DFT results

According to r²SCAN+SOC, aluminum arsenate (AlAsO4) in P3121 has a r2SCAN gap with the coupling of 5.03 eV.

At the r²SCAN+SOC level, C12H8FeN4S2 in C2/c shows a r2SCAN gap with the coupling of 1.28 eV.

According to r²SCAN+SOC, Na2AsH in I4mm has a r2SCAN gap with the coupling of 1.41 eV.

According to r²SCAN+SOC, C14H12O2 in P-1 has a r2SCAN gap with the coupling of 2.64 eV.

According to r²SCAN+SOC, AgBa2GaSe5 in Cmc21 has a r2SCAN gap with the coupling of 0.38 eV.

According to r²SCAN+SOC, Li3Pb2PaSe6 in C2/m has a r2SCAN gap with the coupling of 1.09 eV.

In experiments on Ag2GeK2Se4 (orthorhombic), the band gap is 2.0 eV. According to r²SCAN+SOC, Ag2GeK2Se4 in Fddd has a r2SCAN gap with the coupling of 1.51 eV.

At the r²SCAN+SOC level, K3LuO9Si3 in Pmn21 shows a r2SCAN gap with the coupling of 4.20 eV.

At the r²SCAN+SOC level, Na4Se6Si2Sn in C2 shows a r2SCAN gap with the coupling of 1.89 eV.

According to r²SCAN+SOC, SnSr2Te4 in Ama2 has a r2SCAN gap with the coupling of 1.00 eV.

According to r²SCAN+SOC, AsK2LiO4 in C2/m has a r2SCAN gap with the coupling of 4.80 eV.

At the r²SCAN+SOC level, Mg2O4Pt in Imma shows a r2SCAN gap with the coupling of 1.60 eV.